Simulation summary

r²SCAN+rVV10 run on Ba2Pt3AgSb4 (P-4m2) finished: 5d-projected local density of states at the Fermi level per eV per barium atom = 0.35, 5d-projected local density of states at the Fermi level per eV per platinum atom = 0.38, 4d-projected local density of states at the Fermi level per eV per silver atom = 0.082, 5s-projected local density of states at the Fermi level per eV per antimony atom = 0.062, 5p-projected local density of states at the Fermi level per eV per antimony atom = 0.51
r²SCAN run on orthorhombic SmCr2B6 (Immm) finished: 5d-projected local density of states at the Fermi level per eV per samarium atom = 0.24, 3d-projected local density of states at the Fermi level per eV per chromium atom = 1.03, 2p-projected local density of states at the Fermi level per eV per boron atom = 0.093
r²SCAN run on orthorhombic Sr3Mg4Pd4 (Immm) finished: 4d-projected local density of states at the Fermi level per eV per strontium atom = 0.48, 4d-projected local density of states at the Fermi level per eV per palladium atom = 0.11
r²SCAN run on Y2Pd5Ag (I4/mmm) finished: 4d-projected local density of states at the Fermi level per eV per yttrium atom = 0.25, 4d-projected local density of states at the Fermi level per eV per palladium atom = 0.040, 4d-projected local density of states at the Fermi level per eV per silver atom = 0.007
r²SCAN run on tetragonal Sr5Si3H (I4/mcm) finished: 4d-projected local density of states at the Fermi level per eV per strontium atom = 0.32, 3p-projected local density of states at the Fermi level per eV per silicon atom = 0.77, 1s-projected local density of states at the Fermi level per eV per hydrogen atom = 0.004
r²SCAN run on tetragonal W2FeIr9 (P4/mmm) finished: 5d-projected local density of states at the Fermi level per eV per tungsten atom = 0.22, 3d-projected local density of states at the Fermi level per eV per iron atom = 0.26, 5d-projected local density of states at the Fermi level per eV per iridium atom = 0.34
r²SCAN run on tetragonal CaCo4Ga8 (I4/mmm) finished: 3d-projected local density of states at the Fermi level per eV per calcium atom = 0.14, 3d-projected local density of states at the Fermi level per eV per cobalt atom = 0.75, 4s-projected local density of states at the Fermi level per eV per gallium atom = 0.015, 4p-projected local density of states at the Fermi level per eV per gallium atom = 0.17
r²SCAN run on monoclinic Sc2Ni2Be (C2/c) finished: 3d-projected local density of states at the Fermi level per eV per scandium atom = 0.93, 3d-projected local density of states at the Fermi level per eV per nickel atom = 0.34